amorphous InGaZnO4 of low density (5.24 g/cm³), Ga atom (bonded to 4 O; 3.61 Å from the defect) at an O vacancy (charge 0; the missing O was bonded to 2 In and 1 Zn; nearest metals In at 1.8 Å, Zn at 2.1 Å, In at 2.5 Å, Ga at 3.1 Å and Ga at 3.6 Å)
functional: r2SCAN meta-GGA
remark: not checked against measurements; a learned potential made the glass; with the core hole its sign may differ
Ga 1s binding energy shift in the initial-state approximation, relative to the Ga mean in the pristine film: 0.16 eV
ΔE_B(Ga 1s, initial state) with respect to the same site in the defect-free cell: 0.00 eV

single adatom of Mo on the Ru(0001) substrate capped with one pseudomorphic Rh layer
functional: transition-state theory on r²SCAN+rVV10
remark: not checked against measurements; the added element's arrangement is assumed
single-path hopping rate in the most favorable direction at 25 °C: 3200 s⁻¹
single-path hopping rate in the most favorable direction at 100 °C: 210000 s⁻¹
single-path hopping rate in the most favorable direction at 250 °C: 2.5e+07 s⁻¹
single-path hopping rate in the most favorable direction at 400 °C: 3.6e+08 s⁻¹

(0001) surface of β-Si3N4 bearing 6.0 NH2 and 6.0 NH per square nanometer, band of the bend of NH bonded to two Si (the lower in wavenumber of 2 such; one mode per cell) at the reacting site before the step N-H* + SiMe2(NMe2)2 → N-SiMe2(NMe2)* + HNMe2, lateral cell size 1.5 nm²
functional: GGA-PBEsol
remark: such values missed their lab check in r2SCAN+rVV10; less sure, as it couples to atoms that were held
harmonic frequency: 838 1/cm

out-diffusion of nitrogen at the stepped (321) surface of molybdenum, 1.8 N atoms/nm², from the lowest-energy site at a depth of 2.15–4.3 Å to the lowest-energy site within 2.15 Å below the surface
functional: RPBE + harmonic transition-state theory on rescaled rev-vdW-DF2 geometries and vibrations
rate constant at 200 °C expressed as log₁₀(k/s⁻¹): 3.9
rate constant at 300 °C expressed as log₁₀(k/s⁻¹): 5.5
rate constant at 400 °C expressed as log₁₀(k/s⁻¹): 6.6